First-principles data

Al₄TaTi (space group Imma, #74)
functional: PBEsol
longest Al bond length in the first coordination shell: 2.927 angstrom

InBNP (space group P3m1, #156), -2.4% equibiaxial strain in (0001)
functional: PBEsol
strain energy Es: 16.25 meV atom⁻¹
average in-plane normal stress (+ tensile, − compressive): -8.108 GPa

WSO₆ (space group P4mm, #99)
functional: HSE06
theoretical Eg: 2.56 eV

W₃Ta₂Ti (space group P2/m, #10), +1.2% equibiaxial strain in (100)
functional: r2SCAN
longest W bond length in the first coordination shell: 3.252 angstrom
strain component in the direction normal to (100): -1.121 %